When MoO2Cl2 adsorbed on a full inhibitor layer of (diethylamino)trimethylsilane (bound by SiMe3(NEt2) + H* → SiC3H9* + C4H11N; 2.8 per nm²), less one molecule per cell, on a-SiO2 with an OH site density of 4.1 sites/nm² (supercell area of 1.45 nm²) is calculated with r2SCAN+rVV10 (remark: one patch of a glass that a learned potential made; the slab has a lower form), the shortest distance from the molecule's Cl to the surface's H is 2.59 Å, the shortest distance from the molecule's Mo to the surface's O is 2.45 Å, the height of the precursor Mo atom above the topmost heavy atom of the undisturbed layer is 0.3 Å and the sum of the Bader net atomic charges over the adsorbed molecule is -0.05 e.

When a Zn atom (bonded to 4 O; 3.02 Å from the defect) at interstitial H (charge +1; as a hydroxyl; nearest metals In at 2.8 Å, Zn at 2.9 Å, In at 3.0 Å, Zn at 3.0 Å and In at 3.1 Å) in reduced-density amorphous InGaZnO4 (ρ = 5.24 g cm⁻³) is calculated with HSE06 on r2SCAN geometries (remark: such values missed their lab check; a learned potential made the glass; includes a lasting rearrangement of the glass), the ⁶⁷Zn NMR quadrupolar coupling parameter C_Q is 31.0 MHz.